Computed values

| Formula | Case | Theory | Remark | Quadrupole coupling C_Q of ¹⁷O [MHz] | Field-gradient asymmetry η |
|---|---|---|---|---|---|
| amorphous InGaZnO4 | O atom (bonded to 2 Ga and 1 Zn; 2.63 Å from the defect) at an O vacancy holding two H (charge 0; as two H on metals; the missing O was bonded to 2 Ga and 1 Zn; nearest metals Ga at 1.7 Å, Ga at 1.9 Å, Zn at 2.0 Å, Zn at 3.8 Å and In at 3.9 Å) | r2SCAN | such values missed their lab check; a learned potential made the glass | 3.37 | 0.65 |